DFT results

With DFT (LDA), we obtain for CuCo7 [P4/mmm, No. 123] (remark: doubtful: it includes the strain energy of another functional's geometry) a ΔHf of 0.08 eV atom⁻¹.
Calculations on 2H-GaAs with DFT (PBE) yield a ΔHf of -0.34 eV atom⁻¹. In experiments on GaAs (F-43m), the formation enthalpy is -71 kJ/mol (298 K).
Calculations on Co2TiAg [Pmm2, No. 25] with MACE-MPA-0 (machine-learned potential) yield a ΔHf of 0.15 eV atom⁻¹.
Calculations on InBi [Pmmn, No. 59] with DFT (PBEsol) yield a ΔHf of 0.00 eV atom⁻¹.
With DFT (r2SCAN), we obtain for SnCSi2S8 [P3m1] (remark: doubtful: it includes the strain energy of another functional's geometry) a ΔHf of 0.19 eV atom⁻¹.
With PET-OMat-S (machine-learned potential), we obtain for PtPdNi2Ge4 [Pm] a ΔHf of -0.37 eV atom⁻¹.
Calculations on In3GaAl3Sb7 [R3m, No. 160] with DFT (PBEsol) yield a ΔHf of -0.08 eV atom⁻¹.
With revPBE, we obtain for ε-FeSi [P2_13, No. 198] (remark: doubtful: it includes the strain energy of another functional's geometry) a ΔHf of -0.47 eV atom⁻¹. Experiment gives it a formation enthalpy of -19.2 kcal/mol, or -0.416 eV/atom (298 K, listed as formation energy).
With DFT (PBE), we obtain for WTeCrO9 [P3m1, No. 156] a ΔHf of -1.33 eV atom⁻¹.
Calculations on A15 V3Ga with PET-OMat-S (machine-learned potential) yield a ΔHf of -0.17 eV atom⁻¹.
With rev-vdW-DF2, we obtain for PdInSn2 [P-3m1] (remark: doubtful: it includes the strain energy of another functional's geometry) a ΔHf of -0.26 eV atom⁻¹.
With r2SCAN+SOC, we obtain for ThRu2Ge2 [I4/mmm] (remark: doubtful: it includes the strain energy of another functional's geometry) a ΔHf of -0.75 eV atom⁻¹.
With rev-vdW-DF2, we obtain for ZnSnSe2 [Imma, No. 74] a ΔHf of -0.23 eV atom⁻¹.
With DFT (PBEsol), we obtain for YNbO4 [P-4m2, No. 115] (remark: doubtful: it includes the strain energy of another functional's geometry) a ΔHf of -3.05 eV atom⁻¹.
With DFT (PBEsol), we obtain for HfSi3O8 [Fmm2, No. 42] a ΔHf of -2.98 eV atom⁻¹.
Calculations on Pd2NI [P42] with DFT (r2SCAN) (remark: doubtful: it includes the strain energy of another functional's geometry) yield a ΔHf of 0.41 eV atom⁻¹.